First-principles data

We ran LAK on r²SCAN geometries on a hydroxyl's O at interstitial H (charge +1) in low-density amorphous structure of InGaZnO4 at 5.53 grams per cubic centimetre (remark: such values missed their lab check; a learned potential made the glass; some sites aren't minima in HSE06; some sites include a lasting rearrangement of the glass) and found that its mean magnitude of the ¹⁷O quadrupolar coupling constant C_Q over the 5 sites coordinated by 2 In and 1 Zn is 5.51 MHz, its size of the quadrupole coupling C_Q of ¹⁷O (mean over the 3 sites where it's bonded to 3 In) is 5.76 MHz, its mean magnitude of the ¹⁷O quadrupolar coupling constant C_Q over the 4 sites coordinated by 1 In and 1 Ga is 6.51 MHz and its size of the quadrupole coupling C_Q of ¹⁷O (mean over the 3 sites where it's bonded to 1 In, 1 Ga and 1 Zn) is 5.61 MHz.